With LAK on r²SCAN geometries, we obtain for an In atom (bonded to 6 O; to 7 O without the defect; 2.45 Å from the defect) at an O vacancy (charge +2; the missing O was bonded to 2 In and 2 Ga; nearest metals In at 2.0 Å, Ga at 2.3 Å, Ga at 2.4 Å, In at 2.5 Å and In at 3.5 Å) in amorphous ternary oxide containing indium and gallium in a mole ratio of 1 to 2 (remark: such values missed their lab check, which had only other elements; a learned potential made the glass) a quadrupole coupling C_Q of ¹¹⁵In of -148 MHz. With r²SCAN, we obtain for Mg on B's site next to interstitial H in BN [F-43m] (charge 0) (remark: such values missed their lab check) an initial-state N 1s binding-energy shift from the perfect crystal (one atom 0.4 Å from the defect's centre) of 0.47 eV, an initial-state N 1s binding-energy shift from the perfect crystal (mean over 3 atoms 2.7 Å from the defect's centre, the lower in value of 2 sorts there) of -1.62 eV and an initial-state N 1s binding-energy shift from the perfect crystal (mean over 3 atoms 2.7 Å from the defect's centre, the higher in value of 2 sorts there) of 0.36 eV. With r²SCAN, we obtain for the Ni-S pair (Ni on Cu's site and S on Cu's site) in Cu [Fm-3m] (108-site supercell, 3.66 Å apart, on lattice sites 3.57 Å apart, sharing 4 host neighbours) a magnetic moment of Ni of 0.00 μB and a magnetic moment of S of 0.00 μB. With harmonic transition-state theory on RPBE//rev-vdW-DF2, we obtain for *Ni(CH₂CHCH₂)₂ decomposition to *Ni(CH₂CHCH₂) + *CH₂CHCH₂ over the Si-terminated (111) facet of NiSi₂ already covered by 15.6 Ni adatoms per nm² (periodic surface cell of 1.15 square nanometres) (remark: an adsorbed state may be short-lived; an earlier saddle may be higher) a log10 of the forward rate constant in s⁻¹ (200 °C) of 13.0, a log10 of the forward rate constant in s⁻¹ (300 °C) of 13.1 and a log10 of the forward rate constant in s⁻¹ (400 °C) of 13.1.